The reaction C6H15Si* + H2 → C6H16Si + H* at a full inhibitor layer of butyl(dimethylamino)dimethylsilane (bound by SiMe2(nBu)(NMe2) + H* → SiC6H15* + C2H7N; 0.7 per nm²) on methylated amorphous SiO2 (a model of SiOCH), with 2.8 Si-CH3 and 1.4 OH per nm² (1.45 nm² cell, gas at 10 Pa) was studied in transition-state theory on rev-vdW-DF2//r2SCAN+rVV10 (remark: r2SCAN+rVV10 missed its lab check on layers' densities and losses; one patch of a glass that a learned potential made; the slab may have a lower form), where its log₁₀ of the net reaction rate per surface site (s⁻¹) at 150 °C, side reactions ignored equals -27.3, its log₁₀ of the net reaction rate per surface site (s⁻¹) at 250 °C, side reactions ignored equals -21.6, its log₁₀ of the net reaction rate per surface site (s⁻¹) at 350 °C, side reactions ignored equals -17.7 and its log₁₀ of the net reaction rate per surface site (s⁻¹) at 450 °C, side reactions ignored equals -14.9.
The reaction Ru(C6H6)(chd) → Ru(C6H6)* + chd (Ru(C6H6)(chd) = (benzene)(1,3-cyclohexadiene)ruthenium) at a full inhibitor layer of acetic acid (bound by AcOH + NH2* → C2H3O2* + NH3; 4.3 per nm²) on a-Si3N4 slab terminated by NH2 (4.3 nm⁻²) and NH (4.3 nm⁻²) (lateral cell area 1.16 nm², under 10 Pa of gas) was studied in transition-state theory on optB88-vdW//r2SCAN+rVV10 (remark: not checked against measurements; from a constrained structure, not a true saddle; its edge-sharing tetrahedra may be unusually reactive; one patch of a glass that a learned potential made; the constraint may raise the top; the slab has a lower form; the true top may be higher; with estimated vibrations), where its log₁₀ of the net reaction rate per surface site (s⁻¹) at 150 °C, side reactions ignored equals -33.8, its log₁₀ of the net reaction rate per surface site (s⁻¹) at 250 °C, side reactions ignored equals -27.5 and its log₁₀ of the net reaction rate per surface site (s⁻¹) at 350 °C, side reactions ignored equals -23.2.
The reaction HfCp(NMe2)3 → Hf(C5H5)(NMe2)2* + NMe2* (HfCp(NMe2)3 = (cyclopentadienyl)tris(dimethylamido)hafnium) at a full inhibitor layer of 1,3-dimethylimidazol-2-ylidene (bound by IMe → C5H7N2* + ½ H2; 3.8 per nm²), less one molecule per cell, on pristine Ru(0001) (lateral cell area 1.57 nm², under 10 Pa of gas) was studied in transition-state theory on r2SCAN+rVV10 (remark: not checked against measurements; a product has no bond to the surface, and might desorb; the product can fall back, so it assumes a further step that takes 1 s; with estimated vibrations), where its log₁₀ of the net reaction rate per surface site (s⁻¹) at 150 °C, side reactions ignored equals -27.2, its log₁₀ of the net reaction rate per surface site (s⁻¹) at 250 °C, side reactions ignored equals -25.8 and its log₁₀ of the net reaction rate per surface site (s⁻¹) at 350 °C, side reactions ignored equals -24.9.